crystal  case  functional  remark  E$_{seg}$ vs. substitutional solute in bulk Mo (E$_{seg}$ < 0: segregation favored) [eV]
Na segregated at the Σ9 (114)[1$\bar{1}$0] symmetric tilt grain boundary in bcc Mo  Mo substitutional site, 1.9 Å off the boundary plane, 1 solute/0.84 nm²  DFT-r2SCAN  this method missed its lab check  -0.69
Sb at the coincidence interface of Mo(110) with Ru(0001)  substituting on the most compressed Mo site, one solute atom per 1.05 nm², matched at 15:16 surface cells, rotated by 24.7°, Ru strained by 3% and 0.9%  DFT-r2SCAN  not checked against measurements; an idealized interface, with no sites tried inside the Ru  -0.40